Formula & Symmetry & Theory & Minimum direct band gap (evGW0) [eV] \\
\hline
Ba2MgAsP & Cmc21 & evGW0 from r²SCAN & 2.08 \\